orthorhombic Rb2CuTaTe2Se2 (Fdd2) by r²SCAN+rVV10 -> shear modulus 6 GPa, E-modulus 16 GPa
MgHg2CdGe2Si2P8 (P-4) by r²SCAN -> shear modulus 41 GPa
monoclinic Na3MgAlSnO6 (C2) by r²SCAN -> shear modulus 83 GPa, E-modulus 203 GPa
orthorhombic GaOF (Pnma) by r²SCAN+rVV10 -> shear modulus 40 GPa, E-modulus 107 GPa